1. monoclinic Ag2Te3 [C2, no. 5]: HSE06 calculated E_gap 0.93 eV